DFT results

O vacancy filled by one H in amorphous In-Mg-Zn oxide, In:Mg:Zn atomic ratio 3:1:2, charge state q = 0, hydrogen forming 1.61 and 1.89 Å bonds to Zn and a bond of 2.21 Å to Mg, with its nearest O at 2.33 Å / r2SCAN meta-GGA (remark: a learned potential made the glass) / Bader charge of H: -0.51 e
low-cristobalite SiO2(101) (single-silanol coverage: 4.9 nm⁻²), band of the bend of OH bonded to B and Hf (mixed with the bend of OH bonded to Hf and Si; the lower in wavenumber of 2 such; one mode per cell) at the reacting site after the step B-O-H* + HfCl4 → B-O-HfCl3* + HCl (earlier: BCl3 binds at O-H and loses Cl as HCl, then H2O replaces the grafted group's Cl with OH, releasing HCl (twice)), in-plane cell area of 1.6 nm² / rev-vdW-DF2 (remark: such values missed their lab check in r2SCAN+rVV10; the product may have lower forms) / harmonic wavenumber: 504 cm-1
bare GaN(10-10) surface, surface Ga atom (bonded to 3 N, and to C of the adsorbate; 0.1 Å above the adsorbate-free surface's top heavy atom; one of 2 alike) beside reacted AlMe3 (split into CH3Al (on Ga and N) and 2 × CH3 (on Ga)), coverage 1.01 × 10¹⁴ cm⁻² / HSE06 ΔSCF on r2SCAN+rVV10 geometries (remark: its lab check passed, but had no case like this; other products may be lower) / core-level Ga 2p3/2 binding-energy shift (relative to the substrate's own line): 0.03 eV
near-interface Ge vacancy in SiO2/Si0.5Ge0.5(001) (Si0.5Ge0.5 pseudomorphic to Si), at a depth of 2.1 Å in the Si0.5Ge0.5 from interface 1, with 2 Ge + 2 Si as nearest neighbors / r2SCAN meta-GGA (remark: one site in one model; the defect moves or rebonds away from this site; includes a wider rearrangement of the stack; the carrier is trapped on other atoms nearby; its rebonding leaves an atom further out short of a bond; the same calculation in HSE06 missed its lab check) / transition level above valence band of Si0.5Ge0.5 (0/-1): 0.04 eV
interstitial H near the interface of nitrided SiO2 on the polar faces of 4H-SiC, 0.3 Å into the amorphous SiO2 from interface 2, the C face, (000-1), of 4H-SiC against nitrided SiO2, bonded to 1 N at charge +1, bonded to 1 C at charge -1, Fermi level at the VBM of 4H-SiC, against H2 molecules / HISS (remark: one site in one model; not checked against measurements) / formation energy (charge +1): -1.85 eV
β-Si3N4(0001) terminated with 6.0 NH2 and 6.0 NH groups per nm², reaction N-SiH(NMe2)2* + NH3 + NH3 → N-SiH(NH2)(NMe2)* + HNMe2 + NH3 (co-reactant's ligand exchange; following N-H* + SiH(NMe2)3 → N-SiH(NMe2)2* + HNMe2; the grafted Si is bonded to one NH of the surface), in-plane supercell area of 1.50 nm² / HSE06-D3(BJ)//r2SCAN+rVV10 with a ωB97M-V cluster correction (remark: r2SCAN+rVV10 missed its lab check on barriers) / activation barrier (from the adsorbed state): 1.72 eV / transition-state energy (relative to the separated reactants): 1.06 eV / reverse barrier (from the adsorbed products): 1.49 eV
aluminium nitride (AlN) (space group No. 186), C interstitial at the a+c mixed threading dislocation core, slip vector 1/3⟨11-23⟩, slip plane (1-100), line sense [0001], minimum-energy core found, single defect in a cell 10.0 Å long along the line / r2SCAN meta-GGA (remark: not checked against measurements) / transition level above the bulk valence band (+2/0, at the core): 2.19 eV / transition level above the bulk valence band (0/-1, at the core): 2.35 eV / transition level above the bulk valence band (-1/-2, at the core): 3.02 eV / transition level above the bulk valence band (+2/+1, in the bulk): 1.46 eV / transition level above the bulk valence band (+1/0, in the bulk): 2.20 eV / transition level above the bulk valence band (0/-1, in the bulk): 3.11 eV
a single Cu adatom on Ta(110) with Cr in a quarter of its top layer / GGA-PBEsol (remark: the added element's arrangement is assumed) / distance to the nearest Ta atom (at the easiest hop's saddle): 2.49 Å / height above the clean surface's outermost atom (at the easiest hop's saddle): 2.01 Å / Bader charge (at the easiest hop's saddle): -0.36 e / magnitude of its Hirshfeld spin moment (at the easiest hop's saddle): 0.00 μB
amorphous SiBCN network in which 8% of the atoms are hydrogen (simulation cell Si28B24N54C8H10), reaction B-N + CH3OH → B-OCH3 + H-N of one molecule with one B-N bond, one B–N bond (1.46 Å) chosen for a low-lying TS, with 2 N and 1 C around the attacked B, and 1 B and 2 Si around the leaving N, whose other bonds lie at 109° and 114° to it / transition-state theory on r2SCAN+rVV10 (remark: not checked against measurements; the glass is a bond-switching model; this glass's gap and easiest reactions may be those of defects; may be several orders of magnitude too high; the attacked bond doesn't fully break; no tunnelling or back reaction) / log10 of the rate constant in s⁻¹ (once the molecule is beside the bond, 25 °C): 2.0 / log10 of the rate per bond in s⁻¹ (in equilibrium with the gas at 1 bar, 25 °C): 2.0
H3O⁺-mediated Ge–O bond hydrolysis in Ge(OGeH3)(OH)2–OGeH3 (GeO2 cluster model) in aqueous solution, with 3 extra explicit water molecules and 1 M etchant, via an associative route other than the lowest route identified / PBE0-D3(BJ)/SMD//B3LYP-D4 (remark: this method missed its lab check; probably too high, as the hydronium must stay beside the bond) / Gibbs energy barrier at 25 °C (largest rise from the reactants or any minimum reached first): 49.8 kJ/mol
solute Ta at a Σ = 3 (110) twist boundary in BCC Mo, one solute per 0.84 nm² of GB, occupying the Mo site that is most compressed / r2SCAN meta-GGA (remark: this method missed its lab check) / segregation energy from a substitutional site in bulk Mo (negative if bound): 0.06 eV
HBr on the bare IrO2(110) surface, coverage 0.83 per nm², reacted: split into Br (on Ir) and H (on O), 1 Br-H bond opened / r2SCAN+rVV10 (remark: the thin slab distorts) / nonlocal dispersion term of the adsorption energy: -0.24 eV
a single Mg adatom on Ge(100)-(2×1), with one H on each dimer atom / HSE06+D3(BJ)//r2SCAN+rVV10 (remark: the same calculation in r2SCAN+rVV10 missed its lab check on metal adatoms; D3's coefficients switch near this geometry) / adsorption energy from the free atom (negative if bound): -0.537 eV
amorphous In2O3, O atom (neighbours In at 2.09 Å (which has 6 O), In at 2.16 Å (5 O), In at 2.19 Å (5 O), In at 2.26 Å (6 O)), defect-free, quenched sample 7, 1 eV broadening, energy scale calibrated to ZnO's measured peak / r2SCAN with half a core hole (remark: such values missed their lab check; a learned potential made the glass) / onset of the O K-edge absorption (where the cross-section reaches 0.25 Mb): 531.54 eV / centroid of the O K-edge absorption (over 528 to 548 eV): 538.66 eV / peak energy of the O K-edge absorption (1st of 3 peaks): 533.5 eV / peak energy of the O K-edge absorption (2nd of 3 peaks): 537.8 eV / peak energy of the O K-edge absorption (3rd of 3 peaks): 540.1 eV
polar orthorhombic (Pca21) HfO2 with Y on 3.12% of the cation sites and H on 1.56% of the anion sites, stress-free, one quasi-random Hf31YO63H cell, single domain, axis 1 the long one and 3 along the polarization as counted from fluorite / HSE06 hybrid DFT (remark: not checked against measurements) / piezoelectric constant d33: -1.6 pm/V / piezoelectric constant d31: -3.7 pm/V / piezoelectric constant d32: -1.5 pm/V / piezoelectric constant d15: -3.2 pm/V / piezoelectric constant d24: 5.3 pm/V / piezoelectric constant d33,f of a clamped film (along c): -3.05 pm/V
the product complex of the gas-phase ligand exchange IrCl3 + AlI3 → IrCl2I + AlClI2, triplet / r2SCAN-D4//ωB97X-D3(BJ) (remark: not checked against measurements; strong spin-orbit coupling is left out) / enthalpy at 298 K relative to the separated reactants: -227.3 kJ/mol